{"formula": "film of As2Te3(100) on LaYO3(110)", "xc": "r²SCAN+rVV10 with HSE06 band edges", "band offset VBM(As2Te3) − VBM(LaYO3) [eV]": 1.69, "band offset CBM(As2Te3) − CBM(LaYO3) [eV]": -4.01}
{"formula": "film of cubic CdS(110) on As2Se3(010)", "xc": "r²SCAN+rVV10 with HSE06 band edges", "band offset VBM(CdS) − VBM(As2Se3) [eV]": -0.56, "band offset CBM(CdS) − CBM(As2Se3) [eV]": -0.42}
{"formula": "film of Ga2Te5(100) on La2O2Te(101)", "xc": "r²SCAN+rVV10 with HSE06 band edges", "band offset VBM(Ga2Te5) − VBM(La2O2Te) [eV]": -1.29, "band offset CBM(Ga2Te5) − CBM(La2O2Te) [eV]": -2.41}
{"formula": "film of AlGaAs2(112) [zincblende (110)] on InGaP2(100) [zincblende (110)], fit 4", "xc": "r²SCAN+rVV10", "remark": "not checked against measurements", "band offset VBM(AlGaAs2) − VBM(InGaP2) [eV]": 0.07, "band offset CBM(AlGaAs2) − CBM(InGaP2) [eV]": 0.06}
{"formula": "film of CuBSe2(103) on RuAs2(001)", "xc": "r²SCAN+rVV10 with HSE06 band edges", "band offset VBM(CuBSe2) − VBM(RuAs2) [eV]": -0.28, "band offset CBM(CuBSe2) − CBM(RuAs2) [eV]": 1.07}
{"formula": "film of BaGeF6(01-12) on Sr2SnS4(010)", "xc": "r²SCAN+rVV10 with HSE06 band edges", "band offset VBM(BaGeF6) − VBM(Sr2SnS4) [eV]": -4.80, "band offset CBM(BaGeF6) − CBM(Sr2SnS4) [eV]": 0.17}
{"formula": "R-3 In6WO12(11-20) on R-3m NaRhO2(0001)", "xc": "r²SCAN+rVV10 with HSE06 band edges", "band offset VBM(In6WO12) − VBM(NaRhO2) [eV]": -2.17, "band offset CBM(In6WO12) − CBM(NaRhO2) [eV]": -1.70}
{"formula": "film of hexagonal CdSe(0001)A on tetragonal PbTiO3(100)", "xc": "r²SCAN+rVV10 with HSE06 band edges", "band offset VBM(CdSe) − VBM(PbTiO3) [eV]": 0.87, "band offset CBM(CdSe) − CBM(PbTiO3) [eV]": -0.53}
{"formula": "Pn-3m SiC2N4(110) on I-42d ZnSnP2(110)", "xc": "r²SCAN+rVV10 with HSE06 band edges", "band offset VBM(SiC2N4) − VBM(ZnSnP2) [eV]": -1.65, "band offset CBM(SiC2N4) − CBM(ZnSnP2) [eV]": 2.20}
{"formula": "P-3m1 La2O3(0001) on I-42d MgGeAs2(110)", "xc": "r²SCAN+rVV10 with HSE06 band edges", "band offset VBM(La2O3) − VBM(MgGeAs2) [eV]": -2.09, "band offset CBM(La2O3) − CBM(MgGeAs2) [eV]": 1.67}
{"formula": "film of CuInTe2(110) on CuGaTe2(110)", "xc": "r²SCAN+rVV10", "band offset VBM(CuInTe2) − VBM(CuGaTe2) [eV]": -0.04}
{"formula": "film of GaSb(110) on CdZnTe2(112) [zincblende (110)]", "xc": "r²SCAN+rVV10", "remark": "not checked against measurements", "band offset VBM(GaSb) − VBM(CdZnTe2) [eV]": 0.60, "band offset CBM(GaSb) − CBM(CdZnTe2) [eV]": -0.23}